{"compound": "InGaF6", "space_group": "P-31c", "method": "r2SCAN", "electron mass m* in the basal (ab) plane [mₑ]": 0.52, "electron mass parallel to the c-axis [mₑ]": 0.47}
{"compound": "Rh4NiLa2P3", "space_group": "P-4m2", "method": "r2SCAN", "average volume per atom [Å3/atom]": 17}
{"compound": "Te2Se", "space_group": "Pnnm", "method": "r²SCAN+rVV10", "average volume of tellurium atoms by Bader partitioning [Å3]": 35.4, "average volume of selenium atoms by Bader partitioning [Å3]": 26.9}
{"compound": "Sn2Co2Mg", "space_group": "Pmmn", "method": "r2SCAN", "density of states at the Fermi level with spin-orbit coupling [per eV per atom]": 0.55}